{"compound": "first transition state in the aqueous cleavage of the Ge-N bond of GeF3-NH2 (a cluster model of the oxidised surface of a nitride of Ge) by acid hydrolysis with H3O⁺", "system": "3 further explicit waters, etchant at 1 mol/L, associative path; at this point: Ge-O forms", "method": "ωB97M-V/SMD//B3LYP-D4", "Wiberg index of the scissile Ge–N bond to the leaving group": 0.92, "IAO charge on the central Ge atom [e]": 1.94, "leaving-nitrogen IAO charge [e]": -0.94}
{"compound": "fourth intermediate in the aqueous cleavage of the Ge-N bond of GeF3-NHGe(OH)3 (a cluster model of the oxidised surface of a nitride of Ge) by water", "system": "3 further explicit waters, in pure water, associative path; at this point: adduct", "method": "ωB97M-V/SMD//B3LYP-D4", "Wiberg index of the scissile Ge–N bond to the leaving group": 0.44, "IAO charge on the central Ge atom [e]": 1.80, "leaving-nitrogen IAO charge [e]": -0.89}